[ωB97M-V//r²SCAN+rVV10] fluorinated bixbyite In2O3(111), with 3.4 F per nm², reaction In* + F* + Htfac(g) → In(tfac)* + HF(g) (tfac = trifluoroacetylacetonate) at a top In atom (originally bonded to 3 O and 3 F), 1.78 nm² cell (remark: not checked against measurements; a state may be metastable): reaction energy ΔE for taking up the ligand = -0.35 eV
[HSE06-D3(BJ)//r²SCAN+rVV10] β-ZrF4(-111) surface, reaction ZrH* + F* + SiH4(g) → ZrH2* + SiH3F(g) at a top Zr atom (originally bonded to 6 F), 1.80 nm² supercell (remark: not checked against measurements): reaction energy ΔE for taking up the ligand = 0.73 eV
[HSE06-D3(BJ)//r²SCAN+rVV10] pristine anatase TiO2(101), reaction Ti* + CF3COOH(g) → Ti(CF3COO)* + H* (on O) at a top Ti atom (originally bonded to 5 O), 1.55 nm² supercell (remark: not checked against measurements): reaction energy ΔE for taking up the ligand = -1.41 eV
[rev-vdW-DF2//r²SCAN+rVV10] fluorinated α-Al2O3(0001), with 10.2 F per nm², reaction Al(acac)* + F* + Hacac(g) → Al(acac)2* + HF(g) at a top Al atom (originally bonded to 3 F and 3 O), in a rebuilt form of the surface, 1.37 nm² cell (remark: not checked against measurements; crowded by its periodic images; the surface has many rebuilt forms, and lower ones may exist): reaction energy ΔE for taking up the ligand = -0.33 eV